Calculated properties

compound, case, method, remark, filled Kohn-Sham level of H relative to the conduction band minimum (charge -1) [eV]
H_i in a-In-Si-O (In:Si = 14:1), averaged over sites, HSE06, "a learned potential made the glass; probably too shallow; leaves out levels buried in the valence band, so may be too shallow", -1.50